According to r2SCAN+rVV10//rev-vdW-DF2, solid Au(C9H18N2)(hmds) (C9H18N2 has SMILES CC(C)N1[C-]=[N+](C(C)C)CC1) (molecular solid, C2/c, 2 f.u. per primitive cell) (remark: the same calculation in rev-vdW-DF2 missed its lab check on differences between like compounds) has a static sublimation energy (no vibrations) of 151.1 kJ/mol and a sublimation enthalpy at 298 K (estimated as the static energy minus 2RT) of 146.1 kJ/mol. At the r2SCAN-D4//rev-vdW-DF2 level, solid Mo(C5H4tBu)2(Se2) (molecular solid, P21/c, 4 f.u. per primitive cell) (remark: the same calculation in rev-vdW-DF2 missed its lab check on differences between like compounds) shows a static sublimation energy (no vibrations) of 131.6 kJ/mol, a sublimation enthalpy at 298 K (estimated as the static energy minus 2RT) of 126.7 kJ/mol and a D4 dispersion part of the static sublimation energy of 78.6 kJ/mol.